Computed values

Al2AsSb in R3m, (11-20) surface, 8.5 Å film by LAK => ionization potential 5.29 eV
magnesium monosulfide (MgS) in P63mc, (10-10) surface plane, 10.5 Å thick film by r2SCAN+rVV10 => ionization potential 4.49 eV
(11-20)-oriented SnSi2 surface in P3m1, hydrogen-terminated film, 6.2 Å thick by r2SCAN+rVV10 => ionization potential 4.90 eV
Tl2BiSbSe4 in C2/m, (010) surface, 8.4 Å film by GGA-PBEsol => ionization potential 4.65 eV
(11-20)-oriented alpha-germanium(II) telluride surface in R3m, 6.2 Å thick film by PW91 => ionization potential 4.80 eV
(11-20)-oriented AlBSb2 surface in R3m, 4.0 Å thick film by WC => ionization potential 5.16 eV
Ga2InP2As in Imm2, (010) surface, 6.0 Å film by r²SCAN => ionization potential 5.29 eV
(100)-oriented Mg3Zn2O5 surface in C2/m, 12.9 Å thick film by r²SCAN => ionization potential 5.03 eV
rock-salt YN in Fm-3m, (001) surface, 12.1 Å film by GGA-PBEsol => ionization potential 3.27 eV
(100)-oriented Zn5Se4Te surface in I-4m2, 4.1 Å thick film by GGA-PBEsol => ionization potential 5.36 eV
zinc-blende SiGe in F-43m, (110) surface, 11.8 Å film, hydrogen-capped by optB88-vdW => ionization potential 4.61 eV
(110)-oriented ScInN2 surface in P4/mmm, 9.1 Å thick film by r²SCAN => ionization potential 3.88 eV